Computed values

Mg5Pd4In4 in No. 87, (101) facet, slab thickness = 9.9 Å
functional: SevenNet-0 (machine-learned potential)
surface energy: 0.72 J/m²

TaRe3S4Te4 in No. 160, vanadium atom occupying a Ta lattice site, 1-in-4 replacement
functional: MS-PBEl
density of states within about 0.4 eV of the Fermi level: 0.394 states/eV per atom

CrFeSi in No. 216
functional: GGA-PBEsol
formation energy: -0.28 eV per atom

RbSr2BiO5 in Immm, N substituting for O (6-fold site), 1 in 20
functional: r²SCAN
lattice constant a: 4.249 Å
lattice constant b: 6.339 Å
lattice constant c: 11.62 Å
mean distance from the doped site to its 2 nearest neighbours: 2.146 Å
change in volume per atom: 0.856 %